We ran LAK on r2SCAN geometries on an O atom (bonded to 3 In; to 4 In without the defect; 3.17 Å from the defect) at interstitial H (charge -1; as a hydroxyl; nearest metals Ga at 2.5 Å, Zn at 2.5 Å, In at 2.7 Å, Zn at 3.0 Å and In at 3.1 Å) in amorphous InGaZnO4 of low density (5.24 g/cm³) (remark: such values missed their lab check; a learned potential made the glass; it may ionize in a larger cell; metals trap two of the electrons, and in HSE06 such forms are almost never as stable as charge +1; includes a lasting rearrangement of the glass) and found that its quadrupole coupling C_Q of ¹⁷O is 4.84 MHz.